DFT results

At the PBEsol level, SrCa4Mg intermetallic [P4/mmm, tetragonal] shows a heat of formation of 0.0 eV/atom. At the SevenNet-0 (machine-learned potential) level, cesium strontium hydride (CsSrH3) [Pm-3m, cubic] shows a heat of formation of -0.4 eV/atom. At the PET-OMat-S (machine-learned potential) level, tantalum tin telluride (Ta2SnTe4) [Imm2, orthorhombic] shows a heat of formation of -0.2 eV/atom. According to r2SCAN+rVV10, VAs (vanadium monoarsenide) [I41md, tetragonal] has a heat of formation of -0.6 eV/atom. At the MS1 level, Ta6S [P-1] (remark: doubtful: it includes the strain energy of another functional's geometry) shows a heat of formation of -0.2 eV/atom. At the r2SCAN level, Al4BN4Sb [R3m, rhombohedral] shows a heat of formation of -0.9 eV/atom. According to LDA, Co8NiAg intermetallic [P3m1, trigonal] (remark: doubtful: it includes the strain energy of another functional's geometry) has a heat of formation of 0.1 eV/atom. According to r2SCAN, PbSe2Sn2Te [P3m1, trigonal] has a heat of formation of -0.4 eV/atom. When PCl5 (P4/n) is measured, the formation enthalpy is -445.5 kJ/mol, or -0.7695 eV/atom. At the LDA level, PCl5 (phosphorus(V) chloride) [P4/nmm, tetragonal] (remark: doubtful: it includes the strain energy of another functional's geometry) shows a heat of formation of -0.8 eV/atom. At the PET-MAD-S 1.6 (machine-learned potential) level, Sr6AsP2At3 [C2/m] (C2/m order with 33% unlike pairs) shows a heat of formation of -1.6 eV/atom. According to PET-OMat-S (machine-learned potential), ordered ZnS0.4Se0.4Te0.2 [R3m, rhombohedral] has a heat of formation of -0.4 eV/atom. According to PBEsol, Zr4Ti4CdAg3 [I4mm] has a heat of formation of -0.1 eV/atom.